| Compound | Space group | System | Method | Remark | Result |
|---|---|---|---|---|---|
| lithium aluminum selenide LiAlSe₂ | No. 33 | p-type carriers | r²SCAN + spin-orbit coupling | - | highest power factor normalised by the relaxation time at 900 K 19 ×10¹⁰ W/(m K² s) |
| intermetallic Ba₂Sn | No. 62 | p-type carriers | r²SCAN + spin-orbit coupling | The undoped crystal's own electrons and holes change the coefficient by 10 μV/K or more up to 10¹⁹ per cm³ at 600 K and up to 10²⁰ at 900 K, and the second set's often at heavier doping and lower temperature too. Those values, of which some even have their sign reversed, hang on the gap, and on giving electrons and holes the same relaxation time. r2SCAN usually makes a gap too narrow. HSE06 gives these bands a gap of 0.38 eV | highest power factor normalised by the relaxation time at room temperature 5.3 ×10¹⁰ W/(m K² s); highest power factor normalised by the relaxation time at 600 K 12 ×10¹⁰ W/(m K² s); highest power factor normalised by the relaxation time at 900 K 18 ×10¹⁰ W/(m K² s) |
| LuBiO4 | P2/c | holes | HSE06 + spin-orbit coupling | - | highest power factor normalised by the relaxation time at room temperature 12 ×10¹⁰ W/(m K² s); highest power factor normalised by the relaxation time at 600 K 31 ×10¹⁰ W/(m K² s); highest power factor normalised by the relaxation time at 900 K 43 ×10¹⁰ W/(m K² s) |
| 8H-ZnS | - | electrons in the conduction band | HSE06 + spin-orbit coupling | - | highest power factor normalised by the relaxation time at 900 K 8.8 ×10¹⁰ W/(m K² s) |